| Compound | Symmetry | Method | Calculated band gap [eV] | experimental value |
|---|---|---|---|---|
| W7V2N10 | P4/mbm | r2SCAN | 0.00 | - |
| TiTeO5 | P2_1/c | r²SCAN+rVV10 | 2.50 | - |
| V2NbO6 | Pc | r²SCAN+U | 0.38 | - |
| Ta4Ba5O14 | C2/m | r2SCAN | 0.00 | - |
| Sc5Ir2O12 | C2/m | PBE0 | 1.49 | - |
| ordered Cs0.5Li0.5Sn | R-3m | r²SCAN+rVV10 | 0.00 | - |
| BiZr31O64 | Amm2 | HSE06 | 1.95 | - |
| In7TlP8S32 | P2 | HSE06+D3 | 2.91 | - |
| Li2Tl3AgIn6Se12 | Cm | HSE06 | 1.11 | - |
| inverse spinel magnesium gallate | P4_122 | HSE06 | 4.76 | - |
| Ag3Cs3Sb2 | R-3m | HSE06 | 1.78 | - |
| Ba4V2O8Te | C2/m | r2SCAN | 1.83 | - |
| Nb3CsO8 | Pnma | HSE06 | 3.98 | - |
| Ga2Ba3N4 | Pnna | HSE06 | 2.63 | - |
| SnMgLiNaSe4 | I-4 | HSE06 | 2.95 | - |
| GaSrBaSbO6 | F-43m | HSE06 | 2.64 | - |
| CuGaSiTe4 | I-4 | HSE06 | 1.82 | - |
| V8TlSe14S2 | Pm | r2SCAN | 0.00 | - |
| ThAl4C4 | P2/m | HSE06 | 0.68 | - |
| Si39C41 | P-4m2 | HSE06 | 2.19 | - |
| TlCs36Br39 | Pmm2 | HSE06 | 2.23 | - |
| LuRbO2 | P6_3/mmc | HSE06 | 5.26 | - |
| TaAu2LiO4 | C2/c | HSE06 | 2.14 | - |
| V6Sc4C9 | Cm | r2SCAN | 0.00 | - |
| MgSnO2(OH)2 | Pm | HSE06 | 4.64 | - |
| zinc orthostannate | P4_122 | DD-r²SCANH with spin-orbit coupling | 4.32 | - |
| V4Ta2O9 | P-3c1 | HSE06 | 2.26 | - |
| TaBe3N3 | P6_3/mmc | HSE06 | 0.07 | - |
| Ac2Pb2O7 | Fd-3m | r²SCAN+rVV10 | 1.14 | - |
| CdLi2SiSe4 | I-42m | HSE06+D3 | 3.10 | - |
| sodium yttrium orthosilicate | Pnma | HSE06 | 6.07 | - |
| Si | P2/m | HSE06 | 1.04 | Si (α): band gap = 1.1 eV |